DFT results

Within DFT (PBEsol), ZrO2 [Pbcn] is found to have an effective mass of electrons of 1.52 m_0. Within DFT (PBE), NiHfO3 [R-3] (spins alternating (10-10) planes) is found to have a cell volume per atom of 11.4 Å3/atom. Within r2SCAN meta-GGA, Mo2Pt3Pd [Pmm2] (+2% biaxial strain in the (001) plane, other dimensions held) is found to have an average DOS within approximately ±0.2 eV of the Fermi level of 0.621 states/eV per atom. Within DFT (PBE), LuFeB3C [Pbam] is found to have a heat of formation of -0.47 eV atom⁻¹.